Computed values

DFT (PBEsol) gives stannite copper cadmium tin selenide a bulk modulus B0 of 63 GPa. r2SCAN meta-GGA predicts that MgRh3 [Pm-3m] has a bulk modulus B0 of 195 GPa. r2SCAN+rVV10 gives cadmium manganese telluride (Cd4MnTe5) [I-4] a bulk modulus B0 of 43 GPa. r2SCAN+rVV10 gives calcium copper oxide (Ca3Cu2O5) [Immm] a bulk modulus B0 of 133 GPa. r2SCAN meta-GGA gives Zr8N5 [P-4m2] a bulk modulus B0 of 193 GPa. r2SCAN meta-GGA predicts that potassium zinc phosphide (KZn4P3) [R-3m] has a bulk modulus B0 of 57 GPa. r2SCAN+rVV10 gives the Ag-Al compound Ag3Al5 [Cm] a bulk modulus B0 of 105 GPa. r2SCAN+D4 predicts that Bi2AsS2 [C2/m] has a bulk modulus B0 of 36 GPa. r2SCAN meta-GGA predicts that FeNi7 [Fm-3m] has a bulk modulus B0 of 215 GPa. r2SCAN+rVV10 gives holmium tin selenide (Ho4SnSe3) [I4/mmm] a bulk modulus B0 of 81 GPa. r2SCAN meta-GGA predicts that the Ta-Mn-Ir compound TaMnIr2 [Fm-3m] has a bulk modulus B0 of 245 GPa. r2SCAN meta-GGA gives the Sr-Ag-Cd compound Sr2AgCd [Amm2] a bulk modulus B0 of 27 GPa. r2SCAN+D4 predicts that hafnium trisulfide [P21/m] has a bulk modulus B0 of 41 GPa. r2SCAN meta-GGA gives the Ti-V compound Ti4V3 [P21/m] a bulk modulus B0 of 112 GPa. r2SCAN+rVV10 predicts that Ag24OsP7Te32 [P1] has a bulk modulus B0 of 36 GPa. r2SCAN+rVV10 gives ZrCl2 [P63/mmc] a bulk modulus B0 of 39 GPa.